DFT (PBEsol) gives Zn substituting for Ga in Zr4GaC2P (P-6m2) (1 in 4) an electronic density of states near the Fermi level (within about 0.4 eV) of 0.487 states/eV per atom.

PET-OMAD-S (machine-learned potential) predicts that the (001) face of LaZr₈ (I4/mmm, #139) (6.8-Å-thick slab) has a surface energy per unit area of 1.28 J/m2.

SCAN+rVV10 gives a titanium atom occupying a chromium lattice site in MgMnCr₄Se₈ (I4̄m2, #119) (1 out of 8) a total spin moment ms of the cell of 32 Bohr magnetons and a largest single-site spin moment (m_max) of 4.355 Bohr magnetons.

r2SCAN+rVV10 predicts that Ni substituting for Pt in TiTaPtAl3 (Amm2) (1 in 6) has an electronic density of states near the Fermi level (within about 0.4 eV) of 0.459 states/eV per atom.

WC gives the (101̄0) face of La₃MnGa₃Ge₂ (P6̄2m, #189) (18.7-Å-thick slab) (remark: not the ground state) an electronic density of states near the Fermi level (within about 0.2 eV) of 0.617 states/eV per atom, a spin polarisation in the vicinity of the Fermi level of -24.54 % and a largest single-site spin moment (m_max) of 3.058 Bohr magnetons.

r2SCAN+SOC gives the (0001) face of ZrCu₃ (P6₃/mmc, #194) (10.4-Å-thick slab) an electronic density of states near the Fermi level (within about 0.2 eV) of 0.727 states/eV per atom.

As measured, RuO2 (P42/mnm) has a work function of 4.95 eV (uniformly oxidised above 600 C). HSEsol predicts that the (110) face of RuO₂ (P4₂/mnm, #136) (12.6-Å-thick slab) has an electron work function of 6.01 eV.

TPSS predicts that Y substituting for Nb in 2H-NbS2 (P63/mmc) (1 in 8) (remark: doubtful: the cells may differ in a second way, such as a distortion that only some of them made, so their differences needn't come from the stated change) has an electronic density of states near the Fermi level (within about 0.4 eV) of 0.586 states/eV per atom.

HSE06 hybrid DFT gives the (11-20) surface of La3N2S (P-3m1) (3.8 Å film) a calculated energy band gap of 0.00 eV.

SCAN+rVV10 predicts that the neutral cesium vacancy (next to 6 F) in Cs₄HF₃ (Pm3̄m, #221) (32-site supercell, all Δμ = 0 relative to the elemental phases) (remark: doubtful: it includes the strain energy of another functional's geometry) has a formation enthalpy of 3.99 eV.

r2SCAN meta-GGA predicts that the (11-20) surface of Ba2SrAg (R3m) (6.8 Å film) has an electronic density of states near the Fermi level (within about 0.2 eV) of 1.361 states/eV per atom.

BLYP predicts that the (100) surface of HfZrNb2Sn2 (I4mm) (8.0 Å film) (remark: doubtful: it includes the strain energy of another functional's geometry) has a surface energy per unit area of 1.44 J/m2.